Q: What does r2SCAN give for a Zn atom (neighbours O at 1.94, 2.00 and 2.01 Å; H at 1.57 Å; nearest metal Zn at 2.85 Å; 1.57 Å from the defect) at an O vacancy with one H 3.6 Å away (charge -1; as H on metal; the missing O was bonded to 2 In and 2 Zn; the metals nearest to the vacant site are In at 1.8 Å, In at 2.1 Å, Zn at 2.3 Å, Zn at 2.4 Å and In at 3.5 Å) in amorphous indium gallium zinc oxide with an atomic ratio of In:Ga:Zn = 1:1:4 (remark: such values missed their lab check; a learned potential made the glass; it may ionize in a larger cell; metals trap two of the electrons, and in HSE06 such forms are almost never as stable as charge +1)?
A: The electric quadrupole interaction constant C_Q(⁶⁷Zn) is -22.0 MHz and the asymmetry parameter of the nuclear quadrupole interaction is 0.15.